First-principles data

aqueous [Ge(C3H2O4)2(OH)2]²⁻, octahedral, singlet, ligand bound by 4 carboxyl O; ligand, in any protonation state: malonate / B3LYP-D4/C-PCM with no outer waters / bond distance from germanium to the nearest carboxyl oxygen of the ligand 1.941 Å / longest Ge–O coordination bond length to a carboxyl donor atom 1.960 Å / minimum Ge–OH bond distance 1.835 Å / maximum Ge–OH bond distance 1.841 Å
clean AlN(000-1)-2×2 with Al adatoms, neutral Y atom on Al's site, 1.00 nm² cell / RPBE//r²SCAN+rVV10 (remark: r2SCAN+rVV10 missed its lab check) / energy change on moving the atom from the sixth atomic layer into an adatom's place, negative if favourable -3.33 eV / total-energy difference E_2nd layer − E_6th layer -2.34 eV / segregation energy to the 4th atomic layer from the 6th (negative = energetically favored) -0.08 eV
amorphous In-Zn oxide (In:Zn = 1:2), O atom (bonded to 1 In and 3 Zn; 2.91 Å from the defect) at interstitial H (charge -1; as H on metal; nearest metals Zn at 1.8 Å, In at 1.9 Å, In at 2.3 Å, Zn at 2.8 Å and Zn at 3.2 Å) / r2SCAN meta-GGA (remark: such values missed their lab check; a learned potential made the glass; usually not the lowest form at this charge; includes a lasting rearrangement of the glass) / ¹⁷O NMR quadrupolar coupling parameter C_Q -1.40 MHz / EFG tensor asymmetry 0.71
M-phase (P21/c) ZrO2 (-111) film with 6 layers of metal ions and vacuum on both sides, 1 substitutional Mg (surface-layer Zr site) and 1 V_O per 44 Å² supercell, clean slab / r²SCAN on r²SCAN+rVV10 geometries (remark: the same calculation in r2SCAN+rVV10 missed its lab check) / magnesium segregation energy relative to the mid-slab position, negative values favorable -1.610 eV per Mg
dissociation of adsorbed (CH3)2NNH2 into adsorbed CH3N(CH2)NH2 and H on Ni(111) / rev-vdW-DF2 (remark: this method missed its lab check) / barrier height from the adsorbed reactant to the transition state 0.77 eV / TS energy vs. gas-phase reactant -0.65 eV
4H-SiC(0001) surface with one OH bonded to each topmost Si atom, O atom (bonded to C and Al; accepting 2 H bonds from O) of intact adsorbed AlMe2(OiPr), adsorbed at an areal density of 1.02/nm² / PBEsol ΔSCF on r²SCAN+rVV10 geometries (remark: its lab check passed, but had no case like this; an idealized termination) / O 1s binding energy (referenced to the vacuum level of the adsorbate-free surface, calibrated to one measured line) 536.28 eV
intergranular diffusion of tungsten along the Σ5(310)[001] symmetrical tilt boundary of bcc molybdenum / GGA-PBEsol (remark: the same calculation in r2SCAN missed its lab check) / E_seg relative to the most stable bulk Mo site (negative = bound) 0.00 eV
amorphous Ga2O3, O atom (bonded to 3 Ga; 3.06 Å from the defect) at an O vacancy (charge 0; the missing O was bonded to 3 Ga; nearest metals Ga at 1.4 Å, Ga at 1.7 Å, Ga at 2.3 Å, Ga at 3.3 Å and Ga at 3.4 Å) / r2SCAN meta-GGA (remark: not checked against measurements; a learned potential made the glass; includes a lasting rearrangement of the glass; with the core hole its sign may differ) / ΔEB(O 1s, initial state) with respect to the pristine-film O average -0.32 eV / O 1s binding energy shift in the initial-state approximation, relative to the same atom without the defect -0.18 eV
diamond-cubic germanium (space group Fd-3m), complex formed by substitutional Sn and substitutional As, expt. lattice, Q = +1 / r2SCAN meta-GGA / average Bader charge of 3 Ge atoms 3.1 Å from the defect center 0.12 e / average Bader charge of 3 Ge atoms 3.2 Å from the defect center -0.09 e / average Bader charge of 5 Ge atoms 4.2 Å from the defect center 0.00 e / average Bader charge of 6 Ge atoms 5.1 Å from the defect center 0.01 e
amorphous oxide of In and Zn in the atomic ratio 1:1, In atom (bonded to 6 O at 2.03 to 2.64 Å), non-defective cell, melt-quench realization 6 / r2SCAN meta-GGA (remark: such values missed their lab check, which had only other elements; a learned potential made the glass) / ¹¹⁵In NMR quadrupolar coupling parameter C_Q -384 MHz / EFG tensor asymmetry 0.74
ordered Hf0.5Zr0.5O2 (space group Pc), F substituting for O, O site, 1 Hf + 2 Zr neighbours at a mean 2.11 Å, net moment 1 μB at charge 0 and 0 μB at charge -1 / r2SCAN meta-GGA (remark: one charge would lose its carrier to a band; such energies were too low in their lab check) / E_opt (vertical), electron photoionization to the conduction band from charge -1 1.13 eV
Ru(PF3) adsorbed on Ru/Si-terminated CsCl-type RuSi(110) precovered with 6.2 P per nm², 0.97 nm² cell / optB88-vdW//rev-vdW-DF2 (remark: the same calculation in rev-vdW-DF2 missed its lab check on clean surfaces) / formation energy (reference phases: Ru(s), HF(g), PH3(g), H2(g)) -2.45 eV / adsorption energy relative to that on the clean surface (positive = destabilized) -1.01 eV
W(110)-(2×1) with 0.5 ML of O in threefold hollow sites, C atom (in CH3O; bonded to 3 H and O) of the adsorbed product of the step MeOH → OMe* + H* (MeOH dissociates at a bond to H), adsorbed at an areal density of 0.88/nm² / r²SCAN ΔSCF on r²SCAN+rVV10 geometries (remark: not checked against measurements; the product may have lower forms) / core-level C 1s binding-energy shift (relative to C bonded to 3 H and O in gaseous MeOH, after adding the adsorbate-free surface's work function) -1.31 eV / initial-state part of the C 1s shift (relative to C bonded to 3 H and O in gaseous MeOH, after adding the adsorbate-free surface's work function) 1.45 eV / final-state (screening) part of the C 1s shift (relative to C bonded to 3 H and O in gaseous MeOH, after adding the adsorbate-free surface's work function) -2.76 eV
OH-terminated amorphous SiO2 (4.1 OH nm⁻²), band of the C-C stretch of CH3 bonded to C (mixed with the C-C stretch of CH2 bonded to C and Si; one mode per cell) at the reacting site before the step O-H* + O-Si(nPr)Cl2* → (O)2Si(nPr)Cl* + HCl (earlier: Si(nPr)Cl3 binds at O-H and loses Cl as HCl), lateral cell size 1.5 nm² / rev-vdW-DF2 (remark: such values missed their lab check in r2SCAN+rVV10; one small patch, and a learned potential made the glass) / vibrational frequency in the harmonic approximation 1022 cm^-1
first transition state in the aqueous cleavage of the Si-H bond of Si-H at a corner of a ten-atom cage cut from silicon and capped with H, as on a (111) face (a cluster model of silicon) by NH2O⁻, 3 further explicit waters, etchant at 1 mol/L, associative path; at this point: Si-O forms / ωB97M-V/SMD//B3LYP-D4 / Si-H WBO (bond to leaving group) 0.93 / intrinsic atomic orbital (IAO) charge on the Si center 0.15 e / IAO charge on the leaving H -0.10 e / Wiberg index of the developing Si···O bond 0.11
amorphous oxide of Ga and Zn in the atomic ratio 1:2, Zn atom (bonded to 3 O; to 4 O without the defect; 1.71 Å from the defect) at an O vacancy (charge 0; the missing O was bonded to 1 Ga and 3 Zn; nearest metals Zn at 1.6 Å, Zn at 1.7 Å, Ga at 1.8 Å, Zn at 2.3 Å and Zn at 3.5 Å) / r2SCAN meta-GGA (remark: not checked against measurements; a learned potential made the glass; with the core hole its sign may differ) / ΔEB(Zn 1s, initial state) with respect to the pristine-film Zn average 0.56 eV / Zn 1s binding energy shift in the initial-state approximation, relative to the same atom without the defect 0.33 eV
cubic copper (space group Fm-3m), substitutional Co-Co pair on Cu sites, 108-site supercell, r = 2.52 Å, lattice-site spacing 2.53 Å, 4 shared neighbours of the host, ↑↑ moments / RPBE on rescaled r²SCAN geometries (remark: the same calculation in r2SCAN missed its lab check on indium's pairs in Cu and Ag) / binding energy Eb (positive values indicate an attractive interaction) 0.175 eV
Mo3Al (space group Pm-3n), Ar trapped at a vacancy of Al, Ar next to 12 Mo, including the vacancy's formation, Ar taken from Ar gas, removed Al referred to the pure element / RPBE on rescaled r²SCAN geometries (remark: not checked against measurements) / solution energy E_sol excluding zero-point energy 10.19 eV / ZPE-corrected solution energy (ZPE from r2SCAN) 10.22 eV
tetragonal ordered Ga0.5Al0.5Sb (space group P-4m2), Mo interstitial, ordered alloy / HSE06 hybrid DFT (remark: a lower state may be missing; spin-orbit coupling matters here, and is left out; less sure for a partly filled d or f shell; this method missed its lab check) / donor level (0/+) above Ev 0.50 eV / donor level (0/+) below Ec 0.60 eV
bulk AlSb (F-43m) in which Ge substitutes for 6.25% of the Sb (N_Ge = 1.1×10²¹ cm⁻³), periodic dopant array, charge state q = 0, cell fixed to the undoped r2SCAN+rVV10 lattice, no SOC / TASK on r²SCAN geometries (remark: not checked against measurements) / rms hole–defect scattering matrix element of the dopant multiplied by supercell volume Ω, for q = 0.72 Å⁻¹ at 0.22 eV from the valence band maximum 56 eV Å³
free-standing rutile (P42/mnm) TiO2(110) slab with 6 cation layers, (2×1) slab cell, clean, 2 Al-for-Ti substitution and 1 V_O per 38 Å² surface unit cell, dopants at the slab centre / r²SCAN+rVV10 (remark: not checked against measurements) / effective coordination number averaged over Al sites 4.8 / mean Al–ligand bond length 1.842 Å / mean Al Bader charge 2.50 e / distance between the two closest Al atoms 2.59 Å / distance from the O vacancy to the nearest Al atom 2.24 Å / mean per-bond change in bond vector at large distances from the dopants 0.02 Å
O vacancy with added Cl near the interface of nitrided SiO2 on the polar faces of 4H-SiC, d = 0.9 Å into nitrided a-SiO2, interface 1 (4H-SiC Si face, (0001)) / HSE06 hybrid DFT (remark: one site in one model; shallow levels aren't counted) / stable charge state at the VBM of 4H-SiC 1 e / stable charge state at the CBM of 4H-SiC -1 e
cubic aluminum phosphide(111) (space group F-43m), 19.0 Å thick slab, stepped cut, 7.74 × 7.74 Å surface cell, γ = 60° / r2SCAN meta-GGA (remark: may depend on the slab's thickness; may be a surface state) / ionization potential, lower of its 2 distinct values 4.68 eV / ionisation potential, upper of its 2 distinct values 4.98 eV
zinc-blende-type ZnO alloyed with Mn at a cation fraction of 25%, fully relaxed, single Zn36Mn12O48 SQS / r2SCAN meta-GGA (remark: not checked against measurements; an electronic state is unsure) / a-axis lattice parameter 4.598 Å
tetragonal iridium oxide (space group P42/mnm), Be substituting for O, element-rich limits at μi = μi(pure element) or where a vacancy formation energy reaches zero, other compounds neglected / PBEsol on r²SCAN geometries (remark: not checked against measurements) / solution energy of Be under Ir-rich conditions, relative to bulk Be 0.73 eV / solution energy of Be under O-rich conditions, relative to bulk Be 2.06 eV
adsorbed CH3CHCH3 → adsorbed CH3CHCH2 + adsorbed H on θ-CuAl2(101) with Al/Cu termination / harmonic transition-state theory on rev-vdW-DF2 (remark: this method missed its lab check on barriers) / log10 of the rate constant of the forward reaction in s⁻¹ at 200 °C -0.7 / log10 of the rate constant of the forward reaction in s⁻¹ at 300 °C 1.7 / log10 of the rate constant of the forward reaction in s⁻¹ at 400 °C 3.4 / lg(k_rev/s⁻¹) at 300 °C, site-normalised, unit coverages 7.0
Pd2Al3 (space group P-3m1), free-standing 0.58 nm diameter [2-1-10] nanowire, 7 atoms per repeat, as Al4Pd3, 300 K, current along the wire / RPBE on rescaled r²SCAN geometries (remark: not checked against measurements) / ballistic Landauer conductance 4.47 G₀ / area-specific ballistic conductance G_bal/A 1.28 ×10¹⁵ S/m² / specific ballistic conductance (G/A) divided by its bulk value 2.34 / relative conductivity σ/σ_bulk (constant-τ approximation, same τ for both) 1.86
Si-N bond-breaking reaction in wet etching of silicon nitride (modeled as a Si(NH2)2(OH)-NH2 cluster) by aqueous OH⁻ with N(CH3)4⁺, associative reaction path, 1 M etchant as a preformed complex, 3 added explicit waters / ωB97M-V/C-PCM//B3LYP-D4 (remark: this method missed its lab check; ωB97M-V's Si-N barriers are far below those from measured etch rates) / activation free energy at 25 °C (largest rise from the reactants or any earlier minimum) 63.1 kJ mol⁻¹ / lg(k/s⁻¹) per bond from Eyring theory at 25 °C and c(preassociated etchant) = 1 mol/L 1.7
CH3Br adsorbed on Si-terminated HfSi(210) (axes b < c < a) / optB88-vdW//rev-vdW-DF2 (remark: the same calculation in rev-vdW-DF2 missed its lab check on binding energies) / ΔG_ads (harmonic approximation, 200 °C, 10 Pa) 0.21 eV / ΔG_ads (harmonic approximation, 300 °C, 10 Pa) 0.43 eV / ΔG_ads (harmonic approximation, 400 °C, 10 Pa) 0.65 eV
surface reaction Nb(CH3)3Cl2* + H* ⟶ Nb(CH3)2Cl2* + CH4* over Si-terminated NbSi2(10-12) with 9.8 nm⁻² of preadsorbed H, simulation cell of 1.53 nm² in the surface plane / optB88-vdW//rev-vdW-DF2 (remark: the same calculation in rev-vdW-DF2 missed its lab check on clean surfaces' barriers; the layer rearranges into a higher form than its reference, and a lower one may exist) / Ea relative to separately adsorbed reactants 0.45 eV / difference in gas-referenced transition-state energy between the covered and clean surfaces (covered − clean) 0.46 eV
a Ge dangling bond (backed by two Si and one Ge) with N in place of the Ge near the interface of SiO2 on relaxed Si0.5Ge0.5(001), 0.5 Å into the Si0.5Ge0.5 from interface 2 / r2SCAN meta-GGA (remark: one site in one model; not checked against measurements) / passivation reaction energy (negative if exothermic) exchanging atoms with N2 molecules and Ge (Fermi level at mid-gap of Si0.5Ge0.5) -0.60 eV
polar Pca2₁ phase of HfO2 with 9.38 cat.% Al and 9.38 cat.% V, fully relaxed, single Hf26Al3V3O64 SQS / DFT-LDA (remark: not checked against measurements) / a-axis lattice parameter 5.183 Å / cell length b 4.910 Å / lattice constant c 4.957 Å